Calculated properties

According to DFT-LDA, BaMg2Se2S [Imm2] (remark: doubtful: it includes the strain energy of another functional's geometry) has an excess enthalpy over a mechanical mixture of Immm BaMg$_2$S$_3$ and Immm BaMg$_2$Se$_3$ of 0.462 meV/atom.
At the vdW-DF level, Cd6S5Te [Cm] shows an orientationally averaged effective hole mass (harmonic average) of 0.298 m0.
At the DFT (PBEsol) level, AlSiP [P3m1, #156] ((0001) biaxial strain, ε$_∥$ = -4.5%, ε$_⊥$ = 0) shows a theoretical direct gap E$_g$,dir of 1.921 eV.
At the GW (G0W0@PBE) level, Al2AsSb [P3m1] (-2.4% biaxial strain in the (10-10) plane) shows a theoretical E$_{gap}$ of 0.92 eV.
At the AM05 level, HgZnSSe [P3m1] (+3% biaxial strain in the (0001) plane) shows an energy relative to the unstrained structure of 11.74 meV/atom and an average in-plane stress (tensile positive) of 2.571 GPa.
According to DFT (PBEsol), Sr2PtAl [Amm2] (remark: without LO-TO splitting) has a maximum zone-center phonon frequency (no LO-TO splitting) of 311 cm⁻¹.
According to rVV10, N$_3$Cl [Cmc2$_1$, #36] (pressurized to 8 GPa) has a theoretical E$_{gap}$ of 1.51 eV.
At the DFT (PBEsol) level, Cs$_2$GeP$_2$ [Ibam, #72] shows a speed of sound (shear waves, polycrystal) of 1.448 km/s and a Debye temperature from elastic constants of 150.1 K.
At the PET-OMat-S (machine-learned potential) level, hexagonal Mn$_3$Ge (-2.4% isotropic strain within the (11-20) plane) shows a V/N of 11.3 Å^3/atom.
According to DFT (PBEsol), BaSrSnGe [Amm2, #38] has a ν (Hill average) of 0.242, a longitudinal sound velocity v$_l$ (polycrystalline) of 3.505 km/s, a speed of sound (shear waves, polycrystal) of 2.044 km/s and a Debye temperature from elastic constants of 210.5 K.
At the r2SCAN meta-GGA level, WV2 [I41/amd] shows an a of 4.922 angstrom, a length of lattice vector c of 6.963 angstrom, a crystallographic density D$_x$ of 11.25 g/cm^3, a mean NN distance of 2.603 angstrom and a mean interatomic distance between tungsten and its 16 nearest neighbouring atoms of 2.918 angstrom.
At the r2SCAN+rVV10 level, MgCdZnO$_3$ [P6$_3$mc, #186] shows a formation energy per atom of -1.87 eV per atom.
At the HSE06 hybrid DFT level, AlSb [P63/mmc] (+2% biaxial strain in the (0001) plane) shows an electronic DOS in a window of about ±0.2 eV centered on the Fermi energy of 0.282 states/eV per atom, a mean magnitude of the group velocity on the Fermi surface of 8.636 10⁵ m/s and an average in-plane stress (tensile positive) of 1.333 GPa.
According to DFT (PBEsol), ZnSe [P3m1, #156] (+3% isotropic strain within the (0001) plane) has an energy relative to the unstrained structure of 15.57 meV/atom and an average in-plane stress (tensile positive) of 3.567 GPa.
According to SevenNet-l3i5+D3(BJ) (machine-learned potential), Lu2CCl2 [R-3m] (at 3 GPa) has a softest optical mode frequency at q = 0 (negative if unstable) of 82.19 cm⁻¹.
According to DFT-LDA, BePbN$_2$ [I-42d, #122] (remark: without LO-TO splitting) has a maximum zone-center phonon frequency (no LO-TO splitting) of 664 cm⁻¹.